Simulation summary

1. Na11Li5Ba14N6 (space group F-43m): r²SCAN average partial charge on sodium by Bader partitioning -0.27 e, average partial charge on lithium by Bader partitioning 0.69 e, average partial charge on barium by Bader partitioning 1.07 e, average partial charge on nitrogen by Bader partitioning -1.85 e
2. YNiAl (space group No. 57): r²SCAN average partial charge on yttrium by Bader partitioning 1.52 e, average partial charge on nickel by Bader partitioning -2.17 e, average partial charge on aluminum by Bader partitioning 0.65 e
3. Cs4Ga2S5 (space group No. 2): r²SCAN+rVV10 average partial charge on cesium by Bader partitioning 0.80 e, average partial charge on gallium by Bader partitioning 1.27 e, average partial charge on sulfur by Bader partitioning -1.15 e
4. C16H20AuN4NaO4S6 (space group P-1): r²SCAN+rVV10 average partial charge on sulfur by Bader partitioning 0.41 e
5. Cr8Fe (space group I4/mmm): r²SCAN average partial charge on chromium by Bader partitioning 0.07 e, average partial charge on iron by Bader partitioning -0.58 e
6. La2PdGe (space group No. 11): r²SCAN average partial charge on lanthanum by Bader partitioning 1.43 e, average partial charge on palladium by Bader partitioning -1.37 e, average partial charge on germanium by Bader partitioning -1.49 e
7. Zr2MnIn (space group No. 51): r²SCAN average partial charge on zirconium by Bader partitioning 0.92 e, average partial charge on manganese by Bader partitioning -0.82 e, average partial charge on indium by Bader partitioning -1.02 e
8. NbI4 (space group No. 36): r²SCAN+rVV10 average partial charge on niobium by Bader partitioning 1.56 e, average partial charge on iodine by Bader partitioning -0.39 e
9. Rb3PrTm2Se6 (space group No. 12): r²SCAN+rVV10 average partial charge on rubidium by Bader partitioning 0.79 e, average partial charge on praseodymium by Bader partitioning 1.90 e, average partial charge on thulium by Bader partitioning 1.92 e, average partial charge on selenium by Bader partitioning -1.35 e
10. Na3Sc2RhO6 (space group No. 12): r²SCAN average partial charge on sodium by Bader partitioning 0.86 e, average partial charge on scandium by Bader partitioning 2.05 e, average partial charge on rhodium by Bader partitioning 1.23 e, average partial charge on oxygen by Bader partitioning -1.32 e
11. Pt8ZnAl2 (space group C2/m): r²SCAN average partial charge on platinum by Bader partitioning -0.65 e, average partial charge on zinc by Bader partitioning 0.74 e, average partial charge on aluminum by Bader partitioning 2.24 e
12. BaAgAuGa2 (space group No. 44): r²SCAN average partial charge on barium by Bader partitioning 1.31 e, average partial charge on silver by Bader partitioning -0.28 e, average partial charge on gold by Bader partitioning -0.93 e, average partial charge on gallium by Bader partitioning -0.05 e
13. Sc5As4S (space group Immm): r²SCAN average partial charge on scandium by Bader partitioning 1.68 e, average partial charge on arsenic by Bader partitioning -1.72 e, average partial charge on sulfur by Bader partitioning -1.49 e
14. ThTe2Br2 (space group No. 12): r²SCAN+rVV10 average partial charge on thorium by Bader partitioning 2.19 e, average partial charge on tellurium by Bader partitioning -0.45 e, average partial charge on bromine by Bader partitioning -0.65 e
15. Nb(PF6)F4 (space group P-1): r²SCAN+rVV10 average partial charge on niobium by Bader partitioning 3.11 e, average partial charge on phosphorus by Bader partitioning 3.99 e, average partial charge on fluorine by Bader partitioning -0.71 e
16. Ba2TcO4 (space group No. 139): r²SCAN average partial charge on barium by Bader partitioning 1.54 e, average partial charge on technetium by Bader partitioning 2.05 e, average partial charge on oxygen by Bader partitioning -1.28 e
17. SrSb2S4 (space group P21/c): r²SCAN+rVV10 average partial charge on strontium by Bader partitioning 1.58 e, average partial charge on antimony by Bader partitioning 1.26 e, average partial charge on sulfur by Bader partitioning -1.02 e
18. SrGeP2 (space group No. 122): r²SCAN average partial charge on strontium by Bader partitioning 1.48 e, average partial charge on germanium by Bader partitioning 0.72 e, average partial charge on phosphorus by Bader partitioning -1.10 e
19. Sc2Ti4Sn3N3 (space group No. 15): r²SCAN average partial charge on scandium by Bader partitioning 1.57 e, average partial charge on titanium by Bader partitioning 1.44 e, average partial charge on tin by Bader partitioning -0.99 e, average partial charge on nitrogen by Bader partitioning -1.97 e
20. Y3InSe2 (space group No. 71): r²SCAN+rVV10 average partial charge on yttrium by Bader partitioning 1.67 e, average partial charge on indium by Bader partitioning -1.87 e, average partial charge on selenium by Bader partitioning -1.58 e
21. Sc12Co5Sn (space group Immm): r²SCAN average partial charge on cobalt by Bader partitioning -2.20 e, average partial charge on tin by Bader partitioning -2.44 e
22. Zr4FeNiAs2 (space group No. 6): r²SCAN average partial charge on zirconium by Bader partitioning 1.43 e, average partial charge on iron by Bader partitioning -1.22 e, average partial charge on nickel by Bader partitioning -1.38 e, average partial charge on arsenic by Bader partitioning -1.57 e
23. MgRh4Zn2In (space group P4/mmm): r²SCAN average partial charge on magnesium by Bader partitioning 1.60 e, average partial charge on rhodium by Bader partitioning -0.77 e, average partial charge on zinc by Bader partitioning 0.39 e, average partial charge on indium by Bader partitioning 0.71 e
24. C9H15NOS (space group P-1): r²SCAN+rVV10 average partial charge on carbon by Bader partitioning 0.10 e, average partial charge on hydrogen by Bader partitioning 0.07 e, average partial charge on oxygen by Bader partitioning -1.19 e, average partial charge on nitrogen by Bader partitioning -1.09 e, average partial charge on sulfur by Bader partitioning 0.23 e